Computed values

Task: estimate the r2SCAN+U result for Ni2FePdO6 in R3.
Answer: bulk resistivity times mean free path along the axis where the product is largest 117 ×10⁻¹⁶ Ω m² and transport spin polarisation -100 %